Calculated properties

With PBEsol, we obtain for InAlO3 (R32) an electron band mass of 0.26 m₀.
With r2SCAN, we obtain for the point defect V_{Sc}× in ScTaFeCo (P4mm) (32-atom cell, from the pure elements) (remark: doubtful: it includes the strain energy of another functional's geometry) a formation enthalpy of 3.63 eV.
Calculations on PbZnO2 (P3_121) with PBEsol yield a formation enthalpy of -1.23 eV/atom.
With r2SCAN, we obtain for the point defect Mg_{Lu} in LaY2LuO6 (P3m1) (1 in 4) a substitution energy of 5.16 eV.
With HSE06@PBE, we obtain for the (11-20) InAlN2 surface (P3m1) (8.3 Å film) a theoretical E_g^dir of 2.099 eV. In experiments on Al0.5In0.5N (alloy, wurtzite, P63mc), the optical gap is 2.56 eV (film, sputtered on sapphire, degenerate n-type 10^20-10^21 cm-3, Burstein-Moss shifted).
With PBEsol, we obtain for In2AlGaSb4 (I-42m) a modulus of rigidity (Hill average) of 24.11 GPa, a Hill-averaged Young's modulus of 61.61 GPa, a highest Γ-point phonon frequency of the simulation cell of 290.4 cm-1, a formation energy referenced to the P-4m2 phases of InAlSb2 and InGaSb2 of 1.562 meV per atom, a VRH Poisson's ratio of 0.278 and a Vickers hardness (empirical model) of 3.640 GPa.
Calculations on the point defect Pd_{Pt} (site 2 of 2) in Fe2Pt3Ni3 (Pmm2) (16.7% Pd) with r2SCAN yield an electronic density of states near the Fermi level (within about 0.4 eV) of 0.593 states/eV per atom, a spin polarisation of the electronic states near the Fermi level of -51.55 %, a M_tot per cell of 20.59 μB and a maximum site-projected spin moment of 3.406 μB.
With PBEsol, we obtain for Heusler LiPd2Ge (Fm-3m) a formation enthalpy of -0.62 eV/atom.
Calculations on the point defect Zn_{Li} in LiH (lithium hydride) (R-3m) (under -2.4% of biaxial strain in the (111) plane, 1 in 27) with PBEsol (remark: doubtful) yield a unit cell dimension c of 6.962 angstrom.
With PET-OMAD-S (machine-learned potential), we obtain for the (010) Ta3CN2 surface (Imm2) (9.0 Å film) a surface energy σ of 3.46 J m-2.
Calculations on CoCuSi2 (Pmc2_1) with MACE-MPA-0 (machine-learned potential) (remark: doubtful: it relaxed to a cell whose proportions differ from the given one's by over 8%) yield a modulus of rigidity (Hill average) of 56.87 GPa and a Hill-averaged Young's modulus of 150.4 GPa.
With PET-OMat-S (machine-learned potential), we obtain for a 2D form of HfSnSeS3 a formation enthalpy of -0.89 eV/atom.